Calculated properties

## hydroxylated monoclinic HfO2(-111), with 2.3 terminal OH and 2.3 bridging OH per nm², after adding 3.1 HF per nm², one impact of a neutral 25 eV Ar atom, perpendicular incidence, target point 0.1 Å from the highest Hf, line 0.69 Å from F lying 0.3 Å above the top and 0.10 Å from Hf lying 1.6 Å below the top, substrate at 0 K
r²SCAN molecular dynamics results
remark: the total energy wasn't well conserved; one trajectory, not a mean
energy of the most energetic O recoil in the target: 3.88 eV
energy of the most energetic Hf recoil in the target: 1.55 eV
energy of the most energetic H recoil in the target: 0.70 eV
energy of the most energetic F recoil in the target: 11.64 eV

## gaseous RuF2, name: ruthenium difluoride
G0W0@ωB97X-D3(BJ)//ωB97X-D3(BJ) results
remark: not checked against measurements
electron binding energy of occupied level 13, numbered downward from the highest with degenerate levels taken together: 34.9 eV
electron binding energy of occupied level 14, numbered downward from the highest with degenerate levels taken together: 35.5 eV

## gallium zinc oxide (amorphous, 5 Ga per 1 Zn), Ga atom (bonded to 4 O; 3.82 Å from the defect) at an O vacancy (charge 0; the missing O was bonded to 2 Ga and 1 Zn; nearest metals Ga at 1.6 Å, Ga at 1.7 Å, Zn at 2.6 Å, Ga at 3.0 Å and Ga at 3.3 Å)
DFT-r2SCAN results
remark: not checked against measurements; a learned potential made the glass; with the core hole its sign may differ
initial-state Ga 1s core-level shift (CLS) from the mean Ga binding energy in the defect-free film: 0.08 eV
Ga 1s binding energy shift in the initial-state approximation, relative to the same atom without the defect: -0.10 eV

## hexagonal La2O3 [P-3m1], Bi on La's site, net spin 0 μB at charge +2 and 1 μB at charge +1
DFT-r2SCAN results
remark: one charge is never the lowest (negative U); one vibration describes it poorly; from an extrapolated curve; such barriers missed their lab check, and real ones can be far lower
electron capture barrier from Marcus theory (initial charge state +2): 0.56 eV

## indium gallium oxide (amorphous, 2 In per 1 Ga), O atom (neighbours Ga at 2.00 Å (which has 5 O), In at 2.03 Å (5 O), In at 2.22 Å (6 O); 2.71 Å from the defect) at an O vacancy (charge 0; the missing O was bonded to 2 In and 1 Ga; nearest metals In at 1.7 Å, Ga at 1.9 Å, In at 2.4 Å, In at 3.4 Å and In at 3.4 Å)
LAK ΔSCF on r²SCAN geometries results
remark: not checked against measurements; a learned potential made the glass; it may ionize in a larger cell
O 1s core-level shift (CLS) from the mean O binding energy in the pristine film: -0.53 eV

## a 6-atom Ru cluster on TiN(111), with a full layer of NH in the places of the next N
r²SCAN+rVV10 results
remark: an idealized termination; this method missed its lab check; reactions weren't searched for, so a lower one may exist
energy of the surface-bond-breaking configuration relative to the lowest-energy intact configuration: -3.96 eV

## hydrogen interfacial diffusion at the coincidence-lattice interface of Rh(111) against Si<sub>3</sub>N<sub>4</sub>(0001) in its β phase, domain-matched at 25:3 surface unit cells, 30° twist, Si<sub>3</sub>N<sub>4</sub> carrying strains of 2% and 2%
DFT-PBEsol results
remark: the same calculation in r2SCAN missed its lab check; an idealized interface
substitutional H energy relative to the most stable H site there: 0.91 eV
ΔE(H_i) relative to the most stable H state there: 0.00 eV

## one additional H atom incorporated in an amorphous W<sub>2</sub>C matrix, individual cell, highest-lying saddle on the easiest path for long-range transport, W at 1.76, 1.77, 1.81 Å, zero-point vibrational energy omitted
RPBE on rescaled r²SCAN geometries results
remark: not checked against measurements; for H in metallic glasses such barriers are mostly above the measured ones; a learned potential made the glass
permeation activation energy (per atom, referenced to gas-phase H<sub>2</sub>): 0.99 eV
activation energy for diffusion: 1.07 eV

## bare bixbyite Y2O3(111), surface Y atom (bonded to 5 O, and to S of the adsorbate; 0.9 Å below the adsorbate-free surface's top heavy atom; one of 3 alike) beside reacted EtSH (split into C2H5S (on Y) and H (on O)), coverage 0.52 per nm²
HSE06 ΔSCF on r²SCAN+rVV10 geometries results
remark: its lab check passed, but had no case like this; other products may be lower; less sure for a transition metal in a compound
Y 3d5/2 binding energy shift relative to the substrate peak: 0.15 eV

## rutile titania [P4<sub>2</sub>/mnm, tetragonal], palladium incorporated on the titanium sublattice (PdTi), charge -1, spin 1/2, about D2h symmetry, nucleus: O with 2 Ti at 1.88 to 1.97 Å and 1 Pd at 2.02 Å, 2.02 Å from the atom with the most spin, mean of 4 alike
PBEsol on HSE06 geometries results
¹⁷O hyperfine coupling (A<sub>xx</sub> + A<sub>yy</sub> + A<sub>zz</sub>)/3: -13.4 MHz
anisotropic ¹⁷O hyperfine coupling constant b (A∥ = a + 2b): -2.31 MHz
¹⁷O quadrupolar coupling constant C<sub>Q</sub>: -5.74 MHz
N↑ − N↓ in the atom's Voronoi cell: 0.014 electrons

## O adatom on Mo(321) precovered with 10.8 O atoms per nm², periodic surface cell of 1.67 square nanometres
rev-vdW-DF2 results
smallest bond length between O of the adsorbate and Mo of the surface: 2.00 Å

## bare bixbyite In<sub>2</sub>O<sub>3</sub>(111) slab, etch step *OH + *OH → *O + H2O(g) (H2O forming from OH and a neighbouring OH; once the site has reacted with 2 HBr), lateral cell size: 1.78 nm²
RPBE//r²SCAN+rVV10 results
remark: not checked against measurements; the initial surface may have a lower form; the product is barely a minimum
ΔE to the adsorbed products, before desorption: 1.31 eV

## Cl_ad on the Si-terminated TaSi<sub>2</sub>(10-12) slab already carrying 15.7 F adatoms per nm², periodic surface cell of 1.53 square nanometres
rev-vdW-DF2 results
remark: the surface itself rearranges; the layer rearranges into a lower form than its reference; the search may have missed a lower arrangement of the layer; may include a further rebuilding of the surface
net Bader charge of the adsorbate: -0.68 e
work function shift upon adsorption: 0.04 eV
top harmonic vibrational frequency of the adsorbed species: 329 1/cm

## a shorted capacitor of polar (Pca21) HfO2 (001) between W(110) electrodes, 10 cation planes thick, bcc W strained to fit the film, abrupt single-domain model, polarization counted from cubic fluorite, planes counted from the interface that the polarization points away from
r²SCAN+rVV10 results
remark: not checked against measurements
out-of-plane polar cation–anion displacement δ<sub>z</sub> in cation plane 2: 0.29 Å
out-of-plane polar cation–anion displacement δ<sub>z</sub> in cation plane 3: 0.30 Å
out-of-plane polar cation–anion displacement δ<sub>z</sub> in cation plane 4: 0.30 Å
out-of-plane polar cation–anion displacement δ<sub>z</sub> in cation plane 5: 0.30 Å
out-of-plane polar cation–anion displacement δ<sub>z</sub> in cation plane 6: 0.30 Å
out-of-plane polar cation–anion displacement δ<sub>z</sub> in cation plane 7: 0.30 Å

## GaN(0001) with an Cl to top-Ga ratio of 3:4, one impact of a neutral 15 eV Ar atom, incident along the surface normal, on a trajectory passing 1.42 Å from the Cl atom 1.8 Å above the top and 0.16 Å from the Ga atom 0.1 Å below the top, substrate at 0 K
PBEsol on r²SCAN geometries results
remark: not checked against measurements; one trajectory, not a mean; too near zero to tell its sign
ΔE from the pre-impact slab and free projectile to the relaxed slab and everything that left it, at rest: 0.01 eV

## gas-phase dissociative electron attachment e⁻ + MoOCl(NEtMe) → MoO(NEtMe) + Cl⁻
CCSD(T)//ωB97X-D3(BJ) results
remark: not checked against measurements; some of this molecule's thresholds have a large triples correction; a ground state's spin is unsure
E<sub>th</sub> (thermochemical, 0 K): 0.88 eV

## (100)-oriented germanium (2×1 surface, 1 OH + 1 H on each dimer, all OH on one side of the dimer row), etch step (*Ge)2(*GeH)Ge(OH) + HBr(g) → (*Ge)2GeBr(OH) + *GeH2 (HBr breaking the Ge-Ge dimer bond), the Ge whose 2.51 Å bond is severed, initially bonded to O (1.80 Å) and Ge (2.44, 2.45, 2.51 Å), simulation cell of 1.28 nm²
r²SCAN+rVV10 results
change in outward dipole moment per cell from the initial surface to the transition state: -0.48 e Å
partial atomic charge (Hirshfeld) of the reacting Br in the transition structure: -0.21 e
partial atomic charge (Hirshfeld) of the reacting H in the transition structure: -0.04 e
outward dipole moment of the cell with the products adsorbed, relative to the unreacted surface: -0.06 e Å

## In vacancy near the pseudomorphic In<sub>0.5</sub>Ga<sub>0.5</sub>As/InP(001) interface, distance from interface 1 into In<sub>0.5</sub>Ga<sub>0.5</sub>As = 5.1 Å, 4 bonds to As
DFT-HSE06 results
remark: one site in one model; the defect moves or rebonds away from this site; not converged with the cell's size; this method missed its lab check
(+3/+1) charge transition level above the VBM of In<sub>0.5</sub>Ga<sub>0.5</sub>As: 0.02 eV
E<sub>C</sub> − E<sub>t</sub> (+3/+1, In<sub>0.5</sub>Ga<sub>0.5</sub>As): 0.49 eV
(+3/+1) charge transition level above the VBM of InP: 0.48 eV
E<sub>C</sub> − E<sub>t</sub> (+3/+1, InP): 0.84 eV
(+1/-2) charge transition level above the VBM of In<sub>0.5</sub>Ga<sub>0.5</sub>As: 0.49 eV
E<sub>C</sub> − E<sub>t</sub> (+1/-2, In<sub>0.5</sub>Ga<sub>0.5</sub>As): 0.03 eV

## 2H-MoSe2 (P63/mmc) with V on 4.17% of the Mo sites (6.7×10²⁰ cm⁻³), bulk layered crystal, periodic array of neutral dopants, at the undoped r2SCAN+rVV10 lattice, no spin-orbit coupling
HSE06 on r²SCAN+rVV10 geometries results
remark: not checked against measurements
E<sub>c</sub>(0.25 of K→H) − E<sub>CBM</sub> in the undoped host: 0.170 eV
Δ(E<sub>valley</sub> − E<sub>CBM</sub>) on doping for the conduction valley at fraction 0.25 from K toward H: -0.026 eV
energy depth of the K valence valley under the valence band edge, undoped host: 0.272 eV
Δ depth of the K valence valley below the valence band edge, doped vs. undoped: -0.031 eV

## magnesium aluminum oxide spinel, strontium incorporated on the aluminum sublattice (SrAl)
DD-RSH-CAM results
remark: a lower state may be missing; this method missed its lab check on levels
zero-phonon line for electron capture in charge state 0: 6.69 eV
reorganisation energy λ for electron capture by a centre of charge 0: 1.41 eV
avg. phonon energy (e⁻ capture at q = 0): 71 meV
Huang–Rhys factor (lower bound) for electron capture in the 0 charge state: 19.8
classical barrier for nonradiative electron capture in the 0 charge state: 4.94 eV
emission peak energy for radiative electron capture in charge state 0: 5.28 eV

## indium gallium oxide (amorphous, 1 In per 5 Ga), Ga atom (bonded to 4 O; 3.14 Å from the defect) at an O vacancy holding one H (charge -1; as H on metal; the missing O was bonded to 1 In and 2 Ga; nearest metals Ga at 1.7 Å, In at 1.9 Å, Ga at 2.1 Å, Ga at 3.1 Å and Ga at 3.6 Å)
HSE06 on r²SCAN geometries results
remark: such values missed their lab check; a learned potential made the glass; metals trap two of the electrons, and in HSE06 such forms are almost never as stable as charge +1; the sign means little, as η is near 1
C_Q (e²qQ/h) of ⁷¹Ga: -17.8 MHz

## antipolar Pbca Hf<sub>0.5</sub>Zr<sub>0.5</sub>O<sub>2</sub> co-doped with 12.5% Ta on the cation sublattice and 6.25% N on the anion sublattice, zero stress, one Hf<sub>14</sub>Zr<sub>14</sub>Ta<sub>4</sub>O<sub>60</sub>N<sub>4</sub> special quasirandom structure (SQS)
r²SCAN+rVV10 results
cell volume per cation: 32.98 Å³

## 4H-silicon carbide [P6<sub>3</sub>mc, hexagonal], oxygen-carbon pair (O<sub>i</sub>–C<sub>i</sub>), total magnetic moment 0 μB for q = 0 and 1 μB for q = -1, metastable configuration at q = 0
DD-r²SCAN results
remark: such values missed their lab check
emission FWHM at 0 K for electron capture in charge state 0: 0.48 eV
spectral width of the emission at T = 0 K (h⁺ capture, initial q = -1): 0.47 eV

## amorphous multicomponent oxide with In, Ga and Zn cations in a mole ratio of 2:3:1, O atom (bonded to 1 In and 2 Ga; 2.72 Å from the defect) at an O vacancy holding two H (charge 0; as two H on metals; the missing O was bonded to 2 In and 2 Ga; nearest metals Ga at 2.2 Å, In at 2.3 Å, In at 2.4 Å, Ga at 2.5 Å and In at 3.4 Å)
DFT-r2SCAN results
remark: such values missed their lab check; a learned potential made the glass
C_Q(¹⁷O): -4.58 MHz
quadrupolar asymmetry parameter η<sub>Q</sub>: 0.89